Zn6CuIr [Pmm2, no. 25], substitutional gold on the copper site, 1 in 4 by BEEF-vdW → DOS within ~0.4 eV of EF 0.295 states/eV per atom
layered perovskite distrontium ruthenate [I4/mmm, no. 139], substitutional antimony on the ruthenium site, 1 in 5 by HSE → DOS within ~0.4 eV of EF 0.147 states/eV per atom
TiMo3C2N2 [P-6m2], neutral Mo vacancy (next to 6 N), 32-atom cell by rMS-RPBEl → DOS within ~0.4 eV of EF 0.630 states/eV per atom
Ir2Ca2GeSi [P4mm, no. 99], neutral iridium vacancy defect, 24-atom cell by GGA-PBEsol → DOS within ~0.4 eV of EF 0.514 states/eV per atom
Zn2ScGe [P4/mmm, no. 123], neutral germanium vacancy defect, 32-atom cell by GGA-PBEsol → DOS within ~0.4 eV of EF 0.388 states/eV per atom
Ru3PtAl4 [Pmmm], Si substituting for Al (next to 6 Al and 8 Ru), 1 in 16 by HSE → DOS within ~0.4 eV of EF 0.242 states/eV per atom
scandium monosulfide [P6_3/mmc, no. 194] by GGA-PBEsol → DOS within ~0.4 eV of EF 0.596 states/eV per atom
Ca3Sr2Ba [P4/mmm, no. 123], substitutional magnesium on the strontium site, 1 in 8 by r²SCAN → DOS within ~0.4 eV of EF 1.353 states/eV per atom
PdLa [Pnma, no. 62], substitutional gold on the palladium site, 1 in 16 by GGA-PBEsol → DOS within ~0.4 eV of EF 0.758 states/eV per atom
ordered RuGe0.125Si0.875 [P4/mmm, no. 123], neutral ruthenium vacancy defect (next to 8 Si), 32-atom cell by HSE → DOS within ~0.4 eV of EF 0.203 states/eV per atom
MgLa2FeSe3S3 [R3] by PBEsol+SOC → DOS within ~0.4 eV of EF 0.501 states/eV per atom, maximum spin magnetic moment on a single atom 1.456 μB, max. abs. orbital moment on a single atom 0.084 μB
RhRu15 [Amm2, no. 38], neutral rhodium on the ruthenium site (site 11 of 11), 48-atom cell by HSE → DOS within ~0.4 eV of EF 0.665 states/eV per atom
Ti3HfC2N2 [Pmmm, no. 47], substitutional oxygen on the nitrogen site (next to 2 Hf and 4 Ti), 25% O by vdW-DF-cx → DOS within ~0.4 eV of EF 0.286 states/eV per atom
C15 Cr2Nb [Fd-3m, no. 227], substitutional gold on the niobium site, 1 in 8 by HSE → DOS within ~0.4 eV of EF 0.579 states/eV per atom
ZrW2MoS8 [Pmm2] by DFT-LDA → DOS within ~0.4 eV of EF 0.286 states/eV per atom
InB3P2As2 [Amm2] by r2SCAN+D4 (remark: doubtful: the average over energy may be far from the value at the Fermi level itself, and can even change the other way) → DOS within ~0.4 eV of EF 0.041 states/eV per atom
Cu5Ge [R32], Zn substituting for Ge, 1 in 4 by rev-vdW-DF2 → DOS within ~0.4 eV of EF 0.282 states/eV per atom
Ag3FeF7 [Cmmm, no. 65], neutral silver vacancy defect (8-fold site), 33-atom cell by r²SCAN (remark: not the ground state) → DOS within ~0.4 eV of EF 0.262 states/eV per atom, spin polarization ratio near the Fermi energy 79.94 %, cell spin magnetic moment 11 μB, maximum spin magnetic moment on a single atom 4.138 μB
NbAl8 [C2/m], middle pair by LAK → DOS within ~0.4 eV of EF 0.383 states/eV per atom
ordered IrIn0.2Al0.8 [P4/mmm, no. 123], substitutional thallium on the indium site, 1 in 4 by TM → DOS within ~0.4 eV of EF 0.224 states/eV per atom
Mo3TaSSe7 [P3m1, no. 156] by HLE17 → DOS within ~0.4 eV of EF 0.241 states/eV per atom
Ni5TiSi [P4/mmm, no. 123], substitutional iron on the nickel site (12-fold site), 1 in 20 by optB86b-vdW → DOS within ~0.4 eV of EF 0.433 states/eV per atom
MnCo2Al [Fm-3m], As substituting for Al, 1 in 8 by r²SCAN → DOS within ~0.4 eV of EF 0.580 states/eV per atom, spin polarization ratio near the Fermi energy 36.69 %, cell spin magnetic moment 34.47 μB, maximum spin magnetic moment on a single atom 3.025 μB
Al2NiFe [P4/mmm, no. 123] by GGA-PBEsol → DOS within ~0.4 eV of EF 0.665 states/eV per atom